{"compound": "K3AuS2", "space_group": "R-3c", "system": "temperature: 30", "method": "DFT-r2SCAN", "lattice thermal conductivity in its best direction at 30 K by the Boltzmann equation in r2SCAN [W/(m K)]": 59.02, "mean lattice thermal conductivity with one isotope of each element at 30 K by the Boltzmann equation in r2SCAN [W/(m K)]": 51.89, "share of the heat-carrying phonons' scattering that is by four-phonon collisions at 30 K by the Boltzmann equation in r2SCAN [%]": 0.5, "free path beyond which half of the heat is carried at 30 K by the Boltzmann equation in r2SCAN [nm]": 2146.4, "lattice thermal conductivity along a at 30 K by the Boltzmann equation in r2SCAN [W/(m K)]": 47.33, "lattice thermal conductivity along b at 30 K by the Boltzmann equation in r2SCAN [W/(m K)]": 47.33}
{"compound": "LaRhI", "space_group": "P-3m1", "system": "temperature: 30", "method": "r²SCAN+rVV10", "remark": "without scattering by electrons", "lattice thermal conductivity in its best direction at 30 K by the Boltzmann equation in r2SCAN [W/(m K)]": 62.45, "mean lattice thermal conductivity with one isotope of each element at 30 K by the Boltzmann equation in r2SCAN [W/(m K)]": 44.57, "lattice thermal conductivity along a at 30 K by the Boltzmann equation in r2SCAN [W/(m K)]": 62.45, "lattice thermal conductivity along b at 30 K by the Boltzmann equation in r2SCAN [W/(m K)]": 62.45, "lattice thermal conductivity along c at 30 K by the Boltzmann equation in r2SCAN [W/(m K)]": 8.81}